First-principles data

HSE06@PBE run on α-quartz germanium oxide (0001) surface, 5.7 Å film finished: calculated Eg^dir = 3.916 eV; vs experimental value: bulk GeO2 (hexagonal, quartz type, P3121): band gap = 6.6 eV
PBE+D3(BJ) run on In2 S1 Se1 in P63mc, no. 186, isolated sheet, 1 layer finished: calculated Eg^dir = 1.812 eV
r²SCAN+rVV10 run on Co4HfZrSi4 in C2/m, (010) surface, 5.5 Å film finished: DOS near EF (about ±0.2 eV) = 0.929 states/eV per atom
WC run on zinc-blende cadmium(II) sulfide (110) surface in F-43m, no. 216, 4.1 Å film finished: electron affinity χ = 3.58 eV; vs experimental value: CdS (P63mc): electron affinity = 4.5 eV (approximate value)
PET-OMat-S+D3(BJ) (machine-learned potential) run on Mo1 Se4 W1 in P-3m1, no. 164, neutral vacant W site (VW), 36-atom cell, from the pure elements finished: defect formation enthalpy ΔHf = 4.26 eV
revPBE run on ZrGeSi4N8 in F-43m (remark: doubtful: it includes the strain energy of another functional's geometry) finished: formation energy = -0.74 eV/atom
DFT (PBE) run on C1 Co2 Se1 (100) surface in Pmn21, no. 31, 7.0 Å film finished: surface energy per unit area = 0.60 J/m²
r2SCAN meta-GGA run on digallium pentatelluride (100) surface in I4/m, no. 87, 7.9 Å film finished: average nearest-neighbor distance = 2.647 Å, slab thickness between the outermost nuclei = 7.158 Å, minimum interatomic distance = 2.576 Å
DFT (PBE) run on Cl18 Ge1 Pb3 Si2 in R32, no. 155 (remark: doubtful: it includes the strain energy of another functional's geometry) finished: excess enthalpy over a mechanical mixture of P312 PbGeCl6 and P312 PbSiCl6 = -0.026 meV/atom
DFT (PBE) run on Al1 N1 Zr3 in Cmcm, no. 63, neutral vacant Zr site (VZr) (15-fold site), 30-atom cell, from the pure elements finished: defect formation enthalpy ΔHf = 3.49 eV
DFT (PBEsol) run on S1 Te2 Zn3 (11-20) surface in P3m1, no. 156, 4.1 Å film finished: E_vac − E_VBM = 5.60 eV
rSCAN run on As1 Ba1 Cd1 F1 (100) surface in P4/nmm, no. 129, 8.8 Å film (remark: doubtful: it includes the strain energy of another functional's geometry) finished: surface energy per unit area = 0.66 J/m²